When the band of the O-H stretch of hydrogen-bonded OH bonded to Hf and Si (one mode per cell) at the reacting site after the step O-HfCl3* + H2O2 → O-HfCl2(OOH)* + HCl (earlier: HfCl4 binds at O-H and loses Cl as HCl) on SiO₂(101) (α-cristobalite, 4.9 single silanols/nm²) (1.6 nm² per periodic cell) is calculated with GGA-PBEsol (remark: such values missed their lab check in r2SCAN+rVV10; the product may have lower forms), the harmonic vibrational frequency is 3114 1/cm.
When the band of the Si-Cl stretch of Cl bonded to Si (2 modes per cell) at the reacting site after the step SiH2Cl2(g) → SiH2Cl* + Cl* (at the two atoms of one dimer (bare Si and bare Si)) on Si(001)-(2×1) slab with the remaining surface sites passivated by hydrogen (2.4 nm² per periodic cell) is calculated with rev-vdW-DF2 (remark: the product may have lower forms), the intensity-weighted average harmonic wavenumber is 515 1/cm.